DFT results

We ran r²SCAN on monoclinic MnNi₅ in C2/m and found that its heat of formation is -0.09 eV atom⁻¹.
When the (01-12) surface of Zr2ZnAl3 in R-3m is calculated with r²SCAN, the γ_surf is 1.94 J m⁻².
When orthorhombic Ca₅Rh₁₄B₁₀ in Fmmm is calculated with r²SCAN, the calculated density is 7.57 g/cm^3, the decomposition energy ΔEd (compound minus competing phases) is -2 meV/atom, the atomization energy per atom is 5.82 eV atom⁻¹ and the total DOS at the Fermi energy is 0.17 per eV per atom.
When Ba3Sc2O5Te in P4/mmm is calculated with r²SCAN, the heat of formation is -3.21 eV atom⁻¹.